crystal & space group & case & method & remark & result \\
\hline
(011)-oriented orthorhombic IrGaS surface & Pmn2_1 & terminated by a half layer of S over Ga and Ir and, on the other side, terminated by a half layer of S over Ga & DFT (r2SCAN) & - & mean surface energy 1.29 J/m²; mean tensile surface stress averaged over directions 0.4 N/m \\
monoclinic CaTe2O5 & P2_1/c & La(Ca) & r2SCAN with HSE06 band edges & - & zero phonon line (hole capture at charge 0) 3.48 eV; relaxation energy (hole capture at charge 0) 1.81 eV; mean phonon energy (hole capture at charge 0) 41 meV; lower bound on the Huang Rhys factor (hole capture at charge 0) 44.4; classical barrier to nonradiative capture (hole capture at charge 0) 0.38 eV; emission peak if radiative (hole capture at charge 0) 1.67 eV \\
monoclinic Al2CaSiO6 & Cc & Ti(Al), site 4a at 0.3 0.4 0.97 & DD-RSH-CAM & - & transition level above valence band (+1/0) 5.69 eV; transition level below conduction band (+1/0) 3.02 eV \\
aluminum arsenide & - & diffusion of interstitial vanadium, charge state 0, unpaired electrons: 5 & DFT (r2SCAN) & - & migration barrier (in all three dimensions) 1.02 eV \\
(11-2)-oriented monoclinic Cu2KH3Se2O10 surface & C2/m & terminated by a half layer of O over O (out of HO2), KSe (out of KCuHSe2O2), O (out of HO2), a half layer of O and Cu, from the bulk band edges & DFT (r2SCAN) & - & ionization energy 6.57 eV \\
Sr2Zr3O8 & C2/m & Li on Sr's site & r2SCAN with HSE06 band edges & further charges may be stable & unpaired electrons (charge +1) 0.00; unpaired electrons (charge 0) 1; unpaired electrons (charge -1) 0.00 \\
tetragonal BeZnSi2N4 & I-4 & Ni(Zn) & r2SCAN with HSE06 band edges & - & unpaired electrons (charge +1) 3; unpaired electrons (charge 0) 2; unpaired electrons (charge -1) 1 \\
(110)-oriented zinc blende magnesium selenide surface & F-43m & terminated by MgSe over MgSe, from the bulk band edges & hybrid DFT (HSE06) & - & electron affinity 3.22 eV \\
tetragonal Na3PS4 & P-421c & (001) surface, ending in 2 S over Na, from the bulk band edges & DFT (r2SCAN) & - & electron affinity 3.18 eV \\
bulk 2H-tungsten diselenide & - & diffusion of interstitial Li, charge state +1 & hybrid DFT (HSE06) & - & migration barrier (within the (0 0 1) plane) 0.47 eV \\
(001)-oriented monoclinic Al2Cu2TeS3 surface & C2 & terminated by S over Al, from the bulk band edges & DFT (r2SCAN) & - & electron affinity 4.10 eV \\
(0001)-oriented hexagonal Ni2La2GeSi surface & P-6m2 & terminated by NiGe over La & DFT (r2SCAN) & - & work function 4.95 eV \\